DFT results

Q: What does HSE06+TS (on r2SCAN+D4's structures) give for monoclinic As2Se3 (P21/c) (scheme: MBD, parts: layers)?
A: The interlayer binding energy at the HSE06+TS level is 15.3 meV/Å^2.

Q: What does PBEsol give for the cubic tricopper arsenide(110) surface (#220)?
A: The surface energy per unit area is 0.89 J/m^2.

Q: What does r²SCAN give for the kesterite Ag₂ZnSiS₄(101) surface?
A: The surface energy per unit area is 0.43 J/m^2.

Task: estimate the r²SCAN result for tetragonal intermetallic Nd₅Ga₃ (#140).
Answer: heat of formation -0.53 eV per atom

Q: What does r²SCAN give for ThFe4Co (P-6m2)?
A: The maximum magnetic moment on an individual atom is 2.74 Bohr magnetons, the saturation magnetisation μ_0M_s is 1.39 T, the magnitude of the spin polarisation of the Fermi-level density of states is 56 % and the energy by which FM order is favored over the best competing order is 90 meV per magnetic atom.

Task: estimate the HSE06 result for trigonal Ga₃₂Al₁₅O₆₉(BO₃) (#143).
Answer: calculated E_gap 5.16 eV

Q: What does r²SCAN give for hexagonal Tm₂Co₃Si (thulium cobalt silicide) (#194)?
A: The bulk modulus K is 117 GPa.

Task: estimate the r2SCAN+rVV10 result for the (010) surface of Cu15Cd8TiSn8Te16S16 (P1) (remark: perhaps lowered by a distortion).
Answer: surface energy per unit area 0.53 J/m^2

Task: estimate the r²SCAN result for rhombohedral Mn₂AlCr₃S₈ (manganese aluminum chromium sulfide) (#166).
Answer: calculated density 3.53 g/cm³, signed distance to the hull of all other phases (positive above) -2 meV atom⁻¹ and cohesive energy Ec 4.30 eV per atom

Task: estimate the r²SCAN result for monoclinic SrLaZnRuO₆ (#7).
Answer: calculated E_gap 1.49 eV

Q: What does r²SCAN give for orthorhombic CsLuCdTe₃ (cesium lutetium cadmium telluride) (#63)?
A: The heat of formation is -1.25 eV per atom.

Task: estimate the r²SCAN result for the spinel nickel germanate(210) surface (remark: may be polar).
Answer: surface energy per unit area 1.74 J/m^2

Q: What does r²SCAN give for the (121) surface of Th4As3S (P2/c)?
A: The r2SCAN E_ads(NH₃, molecular) is -0.99 eV.

Q: What does r²SCAN give for La3Ac (I4/mmm)?
A: The bulk modulus K is 23 GPa.

Task: estimate the r2SCAN+rVV10 result for rhombohedral Zn₃Al₂Te₆ (zinc aluminum telluride) (#146).
Answer: bulk modulus K 39 GPa

Q: What does r2SCAN+U give for cubic Mg₆VO₈ (magnesium vanadium oxide) (#225)?
A: The calculated density is 3.64 g/cm³ and the signed distance to the hull of all other phases (positive above) is 25 meV atom⁻¹.

Task: estimate the r²SCAN result for orthorhombic La₃BeSi₃ (lanthanum beryllium silicide) (#44).
Answer: cell volume per atom 23.6 Å³/atom

Q: What does PBEsol give for the (013) surface of orthorhombic Co₂NiGe₂ (cobalt nickel germanide) (#51) (NM calculation)?
A: The surface energy per unit area is 1.98 J/m^2.

Q: What does r²SCAN give for the (010) surface of orthorhombic MgCd₂Se₃ (magnesium cadmium selenide) (#44)?
A: The surface energy per unit area is 0.38 J/m^2.

Task: estimate the r²SCAN result for cubic intermetallic TiWRe₂ (#225).
Answer: G-modulus 160 GPa and E 408 GPa

Q: What does r²SCAN give for cubic intermetallic LiHfAl₆ (#225)?
A: The heat of formation is -0.25 eV per atom.

Q: What does RPBE give for the (110) surface of CsK2 (Fd-3m)?
A: The surface energy per unit area is 0.08 J/m^2.

Task: estimate the r²SCAN result for triclinic Al₇ZrTi₈N₁₆ (aluminum zirconium titanium nitride) (#2).
Answer: heat of formation -1.58 eV per atom

Task: estimate the r2SCAN+rVV10 result for tetragonal La₄Al₂O (lanthanum aluminum oxide) (#139).
Answer: G-modulus 22 GPa and E 57 GPa